- NbMo₁₅ (Pm-3m): GGA-PBEsol (remark: without LO-TO splitting) highest zone-center phonon frequency 274 cm⁻¹